Simulation summary

r2SCAN+rVV10 predicts that a Zr atom (in C9H24N3O3Zr; bonded to 3 N, and to 2 O of the surface) of the adsorbed product of the step O-Zr(NEtMe)3* + O3 → O-Zr(NEtMe)2(NMeCHMe-OOOH)* (earlier: Zr(NEtMe)4 binds at O-H and loses NEtMe as HNEtMe) on α-cristobalite SiO2(101) surface with 4.9 single silanol groups per nm² (coverage 0.61 × 10¹⁴ cm⁻²) (remark: the product may have lower forms) has a shortest bond length Zr-N of 2.04 Å, a longest bond length Zr-N of 2.15 Å, a shortest bond length Zr-O (to the surface) of 2.03 Å, a longest bond length Zr-O (to the surface) of 2.52 Å and a height above the adsorbate-free surface's top heavy atom of 1.4 Å. r2SCAN+rVV10 gives a Zr atom (in C9H24N3Zr; bonded to 3 N, and to 3 O of the surface) of the adsorbed product of the step O-H* + Zr(NEtMe)4 → O-Zr(NEtMe)3* + HNEtMe on hydroxylated m-ZrO2(001) at a bridging OH coverage of 7.5 nm⁻² (coverage 0.93 × 10¹⁴ cm⁻²) (remark: the product may have lower forms) a shortest bond length Zr-N of 2.09 Å, a longest bond length Zr-N of 2.20 Å, a shortest bond length Zr-O (to the surface) of 2.17 Å, a longest bond length Zr-O (to the surface) of 2.32 Å and a height above the adsorbate-free surface's top heavy atom of 1.2 Å. r2SCAN+rVV10 predicts that a Zr atom (in C4H12N2Zr; bonded to 2 N, and to 4 O of the surface) of the adsorbed product of the step O-H* + O-Zr(NMe2)3* → (O)2Zr(NMe2)2* + HNMe2 (earlier: Zr(NMe2)4 binds at O-H and loses NMe2 as HNMe2) on hydroxyl-covered monoclinic HfO2(-111) with OH densities of 2.3 nm⁻² (terminal) and 2.3 nm⁻² (bridging) (coverage 0.76 × 10¹⁴ cm⁻²) (remark: the product may have lower forms) has a shortest bond length Zr-N of 2.04 Å, a longest bond length Zr-N of 2.28 Å, a shortest bond length Zr-O (to the surface) of 1.92 Å, a longest bond length Zr-O (to the surface) of 2.59 Å and a height above the adsorbate-free surface's top heavy atom of 0.5 Å.